Simulation summary

compound & system & theory & remark & result \\
\hline
underdense amorphous InGaZnO$_4$ of density 4.75 g/cm³ & O atom (neighbours Ga at 1.90 Å (which has 4 O), In at 2.13 Å (5 O), In at 2.23 Å (6 O), In at 2.43 Å (6 O)), quenched sample #8, defects: none, rearranged to lower energy, broadening: 1 eV, energy calibration: measured ZnO peak & LAK with a full core hole on r2SCAN geometries & not checked against measurements; a learned potential made the glass & peak cross-section of the O K-edge absorption (1st of 3 peaks) 1.09 Mb; peak cross-section of the O K-edge absorption (2nd of 3 peaks) 0.54 Mb; peak cross-section of the O K-edge absorption (3rd of 3 peaks) 0.47 Mb \\
reaction Ru(cymene)(chd)(g) + 5/2 (CH3)3CNH2(g) → Ru(s) + 47/4 C2H4(g) + 5/2 HCN(g) & chd: 1,3-cyclohexadiene, cymene: p-cymene & RPBE//rev-vdW-DF2 & this method missed its lab check, putting depositions too far uphill & electronic reaction energy 9.85 eV; reaction free energy with each gas at 1 bar (200 °C) 0.08 eV; reaction free energy with each gas at 1 bar (300 °C) -1.72 eV; reaction free energy with each gas at 1 bar (400 °C) -3.50 eV \\
clean Co(0001) & C atom (in CH3; bonded to 3 H, and to 3 Co of the surface; one of 3 alike) of the adsorbed product of the step AlMe* → Al* + Me* (earlier: AlMe3 monomer dissociates at its bond to Me, then the fragment gives Me to the face), adsorbed at an areal density of 1.19/nm² & RPBE ΔSCF on r2SCAN+rVV10 geometries & its lab check passed, but had no case like this; the product may have lower forms & core-level C 1s binding energy (from the Fermi level, calibrated to one measured line) 283.97 eV \\
hydroxylated α-cristobalite SiO$_2$(101) (single silanols, 4.9 OH/nm²) & V atom (in Cl2HOV; bonded to O and 2 Cl, and to O of the surface) of the adsorbed product of the step O-VCl3* + H2O → O-VCl2(OH)* + HCl (earlier: VCl4 binds at O-H and loses Cl as HCl), adsorbed at an areal density of 0.61/nm² & PBEsol ΔSCF on r2SCAN+rVV10 geometries & its lab check passed, but had no case like this; its calibration, in a metal, may not carry over; the product may have lower forms; less sure, as electrons probably drifted into a level that the hole pulls down; about the mean of a spin-split line; less sure for a transition metal in a compound & core-level V 2p3/2 binding energy (from the vacuum level of the adsorbate-free surface, calibrated to one measured line) 522.00 eV \\